1. MnNi5Zn6 in Immm, (001) surface, 16.9 Å film: PBEsol work function 4.52 eV